Simulation summary

compound & symmetry & functional & valence spin splitting [meV] & valence spin splitting coefficient α [eV Å] & conduction spin splitting [meV] & conduction spin splitting coefficient α [eV Å] \\
\hline
SrSeO4 & P21/c & r2SCAN+SOC & 0.00 & 0.00 & 0.00 & 0.00 \\